Simulation summary

PBEsol (partly with r2SCAN force constants) + T-matrix and Boltzmann transport run on aluminum nitride, substitutional hafnium impurity at the aluminum site, +1 charge state, excluding phonon scattering by free carriers, isotropic average (remark: the same calculation in r2SCAN missed its lab check on dopants that give free carriers; the defect's scattering is probably a little low) finished: defect density required to reduce the lattice thermal conductivity by 10% at 300 K = 1.5e+18 cm^-3, defect density required to reduce the lattice thermal conductivity by 50% at 300 K = 3.8e+19 cm^-3
B3LYP-D4/C-PCM run on second transition state for cleavage of the Al–N bond in the AlN cluster model Al(OH)₂(H₂O)-NHAl(OH)₂(H₂O) by H₂PO₄⁻ in water, 3 further explicit waters, etchant at 1 mol/L, a path on which the metal first binds the new group; at this point: Al-N breaks finished: interatomic distance r(Al-N) for the bond to the departing group = 2.908 Å, magnitude of the imaginary frequency ν‡ = 108 cm^-1
HSE06 run on 2H-molybdenum disulphide [P6₃/mmc], substitutional nickel impurity at the molybdenum site (remark: a charge may not be stable; this method missed its lab check) finished: maximum stable charge state, q_max = 0.00 e, lowest stable defect charge state = -4 e
RPBE on r2SCAN geometries run on cubic nickel monoaluminide [Pm3̄m], vacancy-mediated migration of tantalum, on the Al sublattice, in a pair with one Al vacancy (remark: the same calculation in r2SCAN missed its lab check; an upper bound) finished: diffusion activation energy at constant vacancy concentration = 1.59 eV
HSE06 on r2SCAN geometries run on In-Zn-O in the amorphous phase (In:Zn at. ratio 1:3), O atom (bonded to 1 In and 3 Zn; 3.56 Å from the defect) at an O vacancy (charge 0; the missing O was bonded to 1 In and 3 Zn; nearest metals Zn at 1.7 Å, Zn at 1.8 Å, In at 2.0 Å, Zn at 2.4 Å and In at 3.3 Å) (remark: such values missed their lab check; a learned potential made the glass; the sign means little, as η is near 1) finished: ¹⁷O quadrupole coupling constant (C_Q) = 3.15 MHz
PBEsol run on perovskite SrTiO3 with 1 La for Sr and 1 Al for Ti in 4 formula units, lowest arrangement found, (110) film clamped to the lattice of SrRuO3, space group P1, pseudocubic axes a ≤ b (remark: the same calculation in r2SCAN+rVV10 missed its lab check; functionals disagree on how polar it is; for one orientation of the dopants; the cell is polar, so this may be a frozen ferroelectric's response; r2SCAN+rVV10 missed a lab check of how strain shifts anatase's soft mode; omits the quantum motion that keeps real SrTiO3 non-polar) finished: ω_soft (E ∥ a) = 83 cm^-1, ω_soft (E ∥ b) = 97 cm^-1, c-axis soft-mode frequency = 134 cm^-1, soft-mode share of the a-axis lattice permittivity = 0.40, soft-mode fraction of the ionic dielectric constant along b = 0.16, Δε_soft/ε_ion along c = 0.28
optB88-vdW//rev-vdW-DF2 run on surface reaction CH₃CH(CH₃)NCHCNC(CH₃)CH₃* + O* ⟶ CH₃CH(CH₃)NCHCNC(CH₂)CH₃* + OH* on the Ni(111) slab (remark: the same calculation in rev-vdW-DF2 missed its lab check) finished: reaction barrier referenced to the separately adsorbed reactants = 0.86 eV
r2SCAN+rVV10//rev-vdW-DF2 run on surface reaction Al(Me-amd)I(ads) → AlI(ads) + Me-amd(ads) on IrAl(110) with mixed Al/Ir termination, Me-amd: N,N'-dimethylacetamidinate (remark: this method puts whole depositions too far uphill) finished: ΔE_rxn (species adsorbed separately) = 0.31 eV